Simulation summary

transition-state theory on RPBE//r2SCAN+rVV10 gives the reaction Si3H8(g) → Si3H7* + H* (dissociative adsorption) at two bonded surface atoms (bare Si and bare Si) on otherwise H-terminated Si(110) (cell area 1.25 nm²) (remark: r2SCAN+rVV10 missed its lab check on barriers) a decadic logarithm of the rate of passage over the barrier (s⁻¹ per empty site) starting from gas at 1 Torr and 400 °C of -5.0, a decadic logarithm of the rate of passage over the barrier (s⁻¹ per empty site) starting from gas at 1 Torr and 600 °C of -3.8, a decadic logarithm of the rate of passage over the barrier (s⁻¹ per empty site) starting from gas at 1 Torr and 800 °C of -3.0 and a decadic logarithm of the rate of passage over the barrier (s⁻¹ per empty site) starting from gas at 1 Torr and 1000 °C of -2.4.

transition-state theory on rev-vdW-DF2//r2SCAN+rVV10 gives the etch step (*O)3Si(OCH3) + H2O(g) → (*O)2Si(OCH3)(OH) + *OH (H2O breaking the Si-O back bond) on α-cristobalite SiO2(101) slab terminated by 4.9 single Si–OH groups per nm² of surface (cell area 1.63 nm²) (remark: r2SCAN+rVV10 missed its lab check on barriers) a log base 10 of the number of barrier crossings per second per open site from the gas at 25 °C and 1 Torr of -16.5, a log base 10 of the number of barrier crossings per second per open site from the gas at 250 °C and 1 Torr of -8.7, a log base 10 of the number of barrier crossings per second per open site from the gas at 600 °C and 1 Torr of -4.4, a log10 of the rate constant in s⁻¹ for reaction from the adsorbed state at 25 °C of -15.8, a log10 of the rate constant in s⁻¹ for reaction from the adsorbed state at 250 °C of -3.7 and a log10 of the rate constant in s⁻¹ for reaction from the adsorbed state at 600 °C of 2.7.